r2SCAN predicts that the (111) surface of Fe3Pd4Cu (space group P4/mmm) has a surface energy σ of 1.88 J/m2.
r²SCAN+DMFT at 600 K with a fixed double counting gives As4Ni4Ti3 (space group P-43m) (double counting: fixed, bands: r2scan, kelvin: 600) a spectral weight on magnetic ions normalised to the total at the poorer edge of the DMFT energy gap, assigned 0 if there is no gap or a broad band sets it of 0.00 %.
derived from AFQMC on cohesion (with the RPA's size correction) predicts that ordered In0.5Ga0.5As0.5P0.5 (space group R3m) has an electron correlation contribution to the cohesive energy of 1.65 eV per atom.
spin-polarised G₀W₀@HSE06 (with PBEsol+U's spin-orbit coupling added) gives LiNi3O4 (space group C2/m) an energy separation between spin-up and spin-down conduction band minima from one-shot GW on HSE06 with spin-orbit interaction of 0.66 eV, an Eg (HSE06+G0W0+SOC) of 1.97 eV and an offset of the lowest unoccupied d level above the conduction band edge from HSE06-based G₀W₀ including spin-orbit coupling of 0.00 eV.